Computed values

When Cr3 Si1 V2 [Cmmm, orthorhombic] is calculated with DFT-r2SCAN, the E_form is -0.19 eV per atom.
When Cu1 F5 Mo1 [C2/c, monoclinic] is calculated with r²SCAN+U, the crystal density is 4.40 g cm⁻³ and the formation energy with respect to competing phases is 43 meV atom⁻¹.
When Cr6 Ge6 Hf1 Ti5 [Amm2, orthorhombic] is calculated with DFT-r2SCAN, the net spin moment is 0.60 Bohr magnetons per atom.
We ran DFT-r2SCAN on Mo2 N5 Y1 [P-1, triclinic] (remark: the magnetic order is undecided) and found that its net spin moment is 0.01 Bohr magnetons per atom.
We ran DFT-r2SCAN on Ge3 Ti1 [P2_1/m, monoclinic] and found that its crystal density is 5.69 g cm⁻³, its formation energy with respect to competing phases is 75 meV atom⁻¹, its cohesive energy of the solid is 4.34 eV per atom and its total DOS at the Fermi energy is 0.19 per eV per atom.
We ran DFT-r2SCAN on Ba1 O6 Sr1 Zr2 [Imm2, orthorhombic] and found that its crystal density is 5.80 g cm⁻³, its formation energy with respect to competing phases is 13 meV atom⁻¹ and its cohesive energy of the solid is 6.81 eV per atom.
We ran r²SCAN+rVV10 on Mn2PdBi2 [P2/m] and found that its maximum atomic magnetic moment μ_max is 3.98 μ_B, its magnetic polarization J is 0.00 T, its absolute DOS spin polarization at E_F is 0.00 % and its E(lowest non-FM order) − E(FM) is -248 meV per magnetic atom.
We ran DFT-r2SCAN on Ge2 Ni1 Ti2 [P2_1/m, monoclinic] (remark: the magnetic order is undecided) and found that its net spin moment is 0.03 Bohr magnetons per atom.